Compound & Space group & Functional & net magnetic moment μ [μB/atom] \\
\hline
SnCrO4 & Cmmm & PBEsol & 0.3 \\